formula & system & theory & remark & result \\
\hline
reaction Co(EtCp)2* → Co(EtCp)* + (EtCp)* on Si-terminated CoSi2(111) precovered with 8.1 H per nm² & surface cell area 1.49 nm² & rev-vdW-DF2 & this method missed its lab check on clean surfaces' barriers; the layer has a lower arrangement that the search missed; the saddle is mainly another motion than the bond's breaking & activation barrier from the adsorbed reactant 1.57 eV \\
the reaction HCOOH* → HCO* + OH* on Ru(0001) precovered with 1.3 (Cp) per nm² & 1.59 nm² cell & optB88-vdW//rev-vdW-DF2 & the same calculation in rev-vdW-DF2 missed its lab check on clean surfaces' barriers & activation barrier from the adsorbed reactant 0.20 eV \\
the reaction CH3CH2I* → CH3CHI* + H* on Ir(111) precovered with 2.5 Me-amd per nm² & 1.61 nm² cell, Me-amd: N,N'-dimethylacetamidinate & r2SCAN+rVV10//rev-vdW-DF2 & the same calculation in rev-vdW-DF2 missed its lab check on clean surfaces' barriers & activation barrier from the adsorbed reactant 0.92 eV; reverse activation barrier from the separately adsorbed products 1.50 eV \\
dissociation of adsorbed HCOOH into adsorbed HCOO and H on CO-precovered Rh(211) (9.4 CO per nm²) & surface cell area 1.07 nm² & RPBE//rev-vdW-DF2 & the reactant is unbound in this method, so this means little & activation barrier from the adsorbed reactant 1.38 eV \\
dissociation of adsorbed HCHO into adsorbed CH$_{2}$ and O on CO-precovered Mo(110) (12.5 CO per nm²) & surface cell area 1.12 nm² & r2SCAN+rVV10//rev-vdW-DF2 & the same calculation in rev-vdW-DF2 missed its lab check on clean surfaces' barriers & activation barrier from the adsorbed reactant 0.97 eV; reverse activation barrier from the separately adsorbed products 2.63 eV; energy of the transition state less that on the clean surface, both relative to the gas 1.68 eV \\
dissociation of adsorbed H$_{2}$ into 2 H adatoms on the Al-terminated Ni$_{2}$Al$_{3}$(10$\bar{1}$1) surface & - & r2SCAN+rVV10//rev-vdW-DF2 & the same calculation in rev-vdW-DF2 missed its lab check & activation barrier from the adsorbed reactant 0.27 eV; energy of the transition state relative to the gas-phase reactant 0.22 eV \\
MoOCl$_{4}$* → MoOCl$_{3}$* + Cl* on H-precovered, Si-terminated tetragonal MoSi$_{2}$(112) (7.3 H/nm²) & surface cell area 1.24 nm² & optB88-vdW//rev-vdW-DF2 & the same calculation in rev-vdW-DF2 missed its lab check on clean surfaces' barriers; the layer rearranges into a higher form than its reference, and a lower one may exist; the saddle has no imaginary mode on a rigid slab; the surface itself rearranges & activation barrier from the adsorbed reactant 0.29 eV \\
reaction dmap* → CH3N(CH3)CH2C(CH3)O* + H* on Al/Cu-terminated θ-CuAl2(101) & dmap: 1-dimethylamino-2-propoxide & r2SCAN+rVV10//rev-vdW-DF2 & the same calculation in rev-vdW-DF2 missed its lab check; the barrier may be too low, as DFT didn't follow the whole path & activation barrier from the adsorbed reactant 1.66 eV \\